[PET-OMat-S (machine-learned potential)] Ge9Si (R3m): E_f = 0.01 eV/atom
[MACE-MPA-0+D3(BJ) (machine-learned potential)] WMoS2Se2 (P-6m2), neutral V_W center, 24-atom supercell, referenced to the pure elements: E_f = 4.48 eV
[PBEsol] PtInGa (F-43m): electronic DOS in a window of about ±0.2 eV centered on the Fermi energy = 0.386 states/eV per atom, average band velocity magnitude at E_F = 10.73 10⁵ m/s
[TPSS] cubic VFeSb: calculated energy band gap = 0.44 eV
[PBE] Fe4Sb3AsS4 (P1) (remark: doubtful: it includes the strain energy of another functional's geometry): E_f = -0.36 eV/atom
[WC] AlNbTe4, sheet: electronic DOS in a window of about ±0.4 eV centered on the Fermi energy = 0.426 states/eV per atom
[HSE06] BaTe3 (P-421m): calculated energy band gap = 1.19 eV
[TPSS] rhombohedral GeSe, (11-20) surface, 15.7 Å thick film (remark: doubtful: it includes the strain energy of another functional's geometry): E_surf = 0.23 J/m²